Formula & Symmetry & System & Method & Remark & Surface energy [J m-2] \\
\hline
orthorhombic RuTe$_2$(100) surface & - & 8.0 Å film & rev-vdW-DF2 & doubtful: it includes the strain energy of another functional's geometry & 1.58 \\
ordered Ga$_{0.6}$Al$_{0.4}$As$_{0.2}$Sb$_{0.8}$(010) surface & Cm, No. 8 & 4.3 Å film & SCAN & doubtful: it includes the strain energy of another functional's geometry & 0.53 \\